1. Ti2AgZn [P4/mmm]: r2SCAN interband ε2 (0.5 eV) 57, interband ε2 (0.75 eV) 47, interband ε2 (1 eV) 26, interband ε2 (1.25 eV) 20, interband ε2 (1.5 eV) 17, interband ε2 (2 eV) 17
2. Rh₃In₂Se₂ [R3̄m]: r2SCAN interband ε2 (0.5 eV) 12, interband ε2 (0.75 eV) 13, interband ε2 (1 eV) 25, interband ε2 (1.25 eV) 26, interband ε2 (1.5 eV) 27, interband ε2 (2 eV) 14
3. Y₂AgAl [Pmma]: r2SCAN interband ε2 (0.5 eV) 30, interband ε2 (0.75 eV) 31, interband ε2 (1 eV) 29, interband ε2 (1.25 eV) 25, interband ε2 (1.5 eV) 22, interband ε2 (2 eV) 19
4. HfPt₅ [Cmmm]: r2SCAN interband ε2 (0.5 eV) 107, interband ε2 (0.75 eV) 46, interband ε2 (1 eV) 34, interband ε2 (1.25 eV) 24, interband ε2 (1.5 eV) 22, interband ε2 (2 eV) 25
5. TiSeS [P2₁/m]: r2SCAN+rVV10 interband ε2 (3 eV) 6.3, interband ε2 (5 eV) 9.1
6. BaTi₂Nb₂O₆ [P4/mmm]: r2SCAN+U interband ε2 (0.5 eV) 12, interband ε2 (0.75 eV) 16, interband ε2 (1 eV) 9.3, interband ε2 (1.25 eV) 7.9, interband ε2 (1.5 eV) 6.9, interband ε2 (2 eV) 12
7. Sr₂YPt₄Ga₃ [P4̄m2]: r2SCAN interband ε2 (0.5 eV) 56, interband ε2 (0.75 eV) 47, interband ε2 (1 eV) 29, interband ε2 (1.25 eV) 23, interband ε2 (1.5 eV) 21, interband ε2 (2 eV) 10
8. Tb [Im-3m]: r2SCAN interband ε2 (3 eV) 12, interband ε2 (5 eV) 5.6